formula & space group & functional & volume [Å³/atom] \\
\hline
orthorhombic GaB$_3$N$_2$P$_2$ & Pmm2 & LDA & 13.3 \\